Computed values

Within DFT-HSE06, H interstitial near the amorphous Al2O3/amorphous InGaZn4O7 interface (on the a-InGaZn4O7 side, 1.7 Å from interface 2, bonds: 1 O at charge +1, 2 Zn at charge -1) (remark: one site in one model; a metastable level; the glass itself may hold the carrier; this method missed its lab check) is found to have a (0/-1) charge transition level above the a-InGaZn4O7 VBM of 1.49 eV, a trap depth below the conduction band of amorphous InGaZn4O7, 0/-1 transition of 0.99 eV, a (0/-1) charge transition level above the a-Al2O3 VBM of 1.63 eV and a trap depth below the conduction band of amorphous Al2O3, 0/-1 transition of 3.80 eV.

Within DFT-r2SCAN, H interstitial near the amorphous HfO2/amorphous InGaZn4O7 interface (within amorphous InGaZn4O7, 1.1 Å off interface 1, attached to 1 O in charge state q = +1, to 1 Hf and 1 Zn in charge state q = -1) (remark: one site in one model; one charge is only metastable; the same calculation in HSE06 missed its lab check) is found to have a (+1/-1) charge transition level above the a-InGaZn4O7 VBM of 2.35 eV.